Compound & Symmetry & Method & E_form [eV per atom] & lab value \\
\hline
orthorhombic YCoGe (yttrium cobalt germanide) & Pnma, no. 62 & r2SCAN & -0.63 & - \\
PdPt2Au & P2/m & r2SCAN & -0.01 & - \\
orthorhombic CoNi3Si2 (cobalt nickel silicide) & Pmn21, no. 31 & r2SCAN & -0.47 & - \\
triclinic CuMoO3 (copper molybdenum oxide) & P-1, no. 2 & r2SCAN & -1.62 & - \\
monoclinic Cu2PtRuO5 (copper platinum ruthenium oxide) & P2/m, no. 10 & r2SCAN & -0.76 & - \\
triclinic CoPtGa2O6 (cobalt platinum gallium oxide) & P-1, no. 2 & r2SCAN+U & -1.53 & - \\
trigonal CaZn2CoTe4 (calcium zinc cobalt telluride) & P3m1, no. 156 & r2SCAN & -0.70 & - \\
BaO & I-43d & r2SCAN & -2.56 & BaO (Fm-3m): formation enthalpy -553.5 kJ/mol \\
monoclinic Zn2Ni2O5 (zinc nickel oxide) & Cm, no. 8 & r2SCAN+U & -1.27 & - \\
cubic Nb3N4 (niobium nitride) & Fd-3m, no. 227 & r2SCAN & -1.06 & - \\
monoclinic AlBe2Ge2N5 & P21, no. 4 & r2SCAN & -0.93 & - \\
tetragonal Ti2Se (titanium selenide) & P4/nmm, no. 129 & r2SCAN & -0.85 & - \\
orthorhombic BaIrTe3 (barium iridium telluride) & Pnma, no. 62 & r2SCAN & -0.91 & - \\
MnSb2O6 & P-31m & r2SCAN & -1.65 & - \\
FeCrO4 & I41md & r2SCAN+U & -1.64 & - \\
triclinic Fe3O12Si4 & P-1, no. 2 & r2SCAN+U+rVV10 & -2.53 & - \\